Crystal	Symmetry	Theory	Isotropic shear modulus μ (Hill approximation) [GPa]	Young's modulus E in the Hill approximation [GPa]	Elastic stiffness constant C11 [GPa]	Elastic stiffness constant C12 [GPa]	Elastic stiffness constant C44 [GPa]	Poisson's ratio (Voigt–Reuss–Hill average)
CuZn6	Fm-3m	PET-MAD-S 1.6 (machine-learned potential)	17.17	48.28	92.79	82.44	36.04	0.406